Compound  Space group  System  Theory  Remark  Formation enthalpy [eV]
RbTlC2O6  R-3  neutral Tl interstitial, 30-atom cell, from the pure elements  DFT-r2SCAN  -  1.11
ScPt7  Fm-3m  neutral scandium antisite on the platinum site (Sc_Pt) (next to 12 Pt), Sc-rich limit, 32-atom supercell  DFT-PBEsol  -  -4.50
Ni3Fe  Cm  neutral Ni vacancy (site 2 of 4), 32-atom cell, Ni-rich  r2SCAN+rVV10  doubtful: it includes the strain energy of another functional's geometry  1.80
YbCu4Cd  F-43m  neutral cadmium antisite on the ytterbium site (Cd_Yb), 24-atom host supercell, chemical potentials taken from the elemental phases  DFT-r2SCAN  doubtful  1.37
LaPtInGa2  P4/nmm  neutral platinum vacancy defect (Vac_Pt), 30-atom host supercell, chemical potentials taken from the elemental phases  r2SCAN+SOC  doubtful: it includes the strain energy of another functional's geometry  1.96
VRu2Zn  Fm-3m  neutral Ru vacancy, 32-atom cell, from the pure elements  DFT-PBEsol  -  1.78
Mg5Ag6Al  C2/m  neutral Mg-on-Ag antisite (next to 6 Ag, 2 Al and 6 Mg), 24-atom cell, from the pure elements  DFT (LDA)  doubtful: it includes the strain energy of another functional's geometry  0.40
Nb3Ru  P4/mmm  neutral ruthenium antisite on the niobium site (Ru_Nb) (next to 4 Nb and 4 Ru), Ru-rich limit, 32-atom supercell  DFT-HSE06  doubtful: it includes the strain energy of another functional's geometry  0.60